compound & symmetry & method & remark & K/μ & longitudinal wave speed c$_L$ [km/s] & v$_t$ [km/s] & v$_m$ [km/s] & Debye characteristic temperature [K] & amorphous limit of the lattice thermal conductivity [W m⁻¹ K⁻¹] \\
\hline
monoclinic Fe$_5$Ga$_2$Mn$_5$ & #12 & r2SCAN & metallic, and in good metals electrons carry most of the heat & 2.12 & 5.10 & 2.75 & 3.07 & 388 & 1.1 \\
tetragonal Cu$_4$SSe$_2$Te & #82 & r2SCAN & metallic, and in good metals electrons carry most of the heat & 5.61 & 4.05 & 1.54 & 1.74 & 190 & 0.53 \\
KAs4O6Br & P6/mmm & r2SCAN+rVV10 & - & 2.25 & 4.33 & 2.29 & 2.56 & 293 & 0.73 \\
orthorhombic Sc$_3$Y$_{13}$ & #38 & r2SCAN & metallic, and in good metals electrons carry most of the heat & 1.50 & 4.40 & 2.61 & 2.89 & 271 & 0.53 \\
cubic Hf$_3$Pd$_3$Sb$_4$ & #220 & r2SCAN & - & 2.57 & 4.25 & 2.15 & 2.41 & 262 & 0.63 \\
YPd9Al2 & P4/mmm & r2SCAN & metallic, and in good metals electrons carry most of the heat & 3.21 & 4.82 & 2.26 & 2.55 & 305 & 0.84 \\
monoclinic Pt$_2$Rh$_3$Ti$_4$ & #12 & r2SCAN & metallic, and in good metals electrons carry most of the heat & 3.24 & 5.03 & 2.35 & 2.65 & 319 & 0.89 \\
Zr5CoRu4 & P4/mmm & r2SCAN & metallic, and in good metals electrons carry most of the heat & 2.15 & 5.69 & 3.05 & 3.41 & 393 & 0.99 \\